compound	system	theory	remark	IIR per cell (E ⊥ surface) [km/mol]
Si(100)-(2×1), with one H on each dimer atom	band of the bend of SiH bonded to three Si (2 modes per cell) at the reacting site before the step Si-H* + Si(nPr)(OMe)3 → Si-Si(nPr)(OMe)2* + MeOH, 1.2 nm² cell	r²SCAN+rVV10	not checked against measurements; this method's intensities are noisy on Si and Ge, and weak ones by twofold or more	0.9
OH-terminated α-cristobalite SiO2(101) with 4.9 single Si-OH groups per nm²	band of the rock of CH3 bonded to N (the 4th highest in wavenumber of 5 such; 4 modes per cell) at the reacting site after the step O-H* + SiMe2(NMe2)2 → O-SiMe(NMe2)2* + CH4, 1.6 nm² per periodic cell	GGA-PBEsol	not checked against measurements; the product may have lower forms	7.5